DFT results

Task: estimate the r²SCAN+U+rVV10 shifted to the HSE06 gap result for CoTiI6 [C2/m, #12].
Answer: refractive index n along [010] at λ = 589 nm 3.21, principal refractive index at 589 nm (6° from a) 3.25 and refractive index at 589 nm approximately along c* 4.32

Q: What does r2SCAN give for Ag3Se2 [C2/m, #12]?
A: The N(EF) is 0.61 per eV per atom.

Q: What does r²SCAN+rVV10 give for FrGdZnS3 [Cmcm, #63]?
A: The Zn–S nearest-neighbor distance is 2.30 Å, the Gd–S nearest-neighbor distance is 2.76 Å and the Fr–S nearest-neighbor distance is 3.58 Å.

Q: What does r²SCAN+rVV10 give for Rb3Tl3ZnCl8 [R-3m, #166]?
A: The theoretical smallest direct band-gap energy Eg,dir is 4.07 eV and the theoretical E_gap with SO coupling is 3.84 eV.

Q: What does r²SCAN+rVV10 give for RbPtH2Cl8 [P-1, #2]?
A: The density-of-states mass of conduction electrons is 3.8 m_0, the Nc at room temperature is 1.8e+20 cm⁻³, the separation between the lowest conduction band and the next one of the same spin is 1.86 eV, the opposite-spin CB edge relative to the overall CB minimum is 1.81 eV, the hole effective mass is 4.5 m_0 and the mdh* is 6.4 m_0.

Q: What does r2SCAN give for Y3Fe [Pnma, #62]?
A: The average Bader charge of Y is 0.92 e and the average Bader charge of Fe is -2.66 e.

Q: What does r²SCAN+rVV10 give for C16H12N8Zn [C2/c, #15]?
A: The me* is 23.00 m_0.

Task: estimate the r²SCAN+U result for Na2CaCoF6 [P21/c, #14].
Answer: magnitude of CQ(Ca) 1.23 MHz, highest zero-field quadrupole resonance frequency of the Ca nuclei 0.263 MHz, electric field gradient Vzz at Co 9.51 ×10²¹ V/m², asymmetry parameter of the electric field gradient at Co 0.20, magnitude of CQ(Co) 96.6 MHz and highest zero-field quadrupole resonance frequency of the Co nuclei 20.6 MHz

Q: What does r²SCAN+rVV10 give for C12H11N3O [P21, #4]?
A: The energy above hull (E_hull) is 280 meV atom⁻¹, the crystal binding energy relative to isolated atoms is 5.02 eV per atom and the crystallographic density Dx is 1.44 g/cm³.

Q: What does r2SCAN give for TiNbPd [P-3m1, #164]?
A: The mean Bader basin volume V_Bader of Ti is 11.3 Å3, the mean Bader basin volume V_Bader of Nb is 17.3 Å3 and the mean Bader basin volume V_Bader of Pd is 19.6 Å3.

Q: What does r²SCAN+rVV10 give for Na2PoO2(OH)4 [C2/c]?
A: The O–H nearest-neighbor distance is 0.99 Å, the Po–O nearest-neighbor distance is 1.98 Å and the Na–O nearest-neighbor distance is 2.36 Å.

Task: estimate the r2SCAN result for Au8Sn2Bi [C2/m].
Answer: interband part of Im ε(ω) at a photon energy of 3 eV 9.4 and interband part of Im ε(ω) at a photon energy of 5 eV 5.2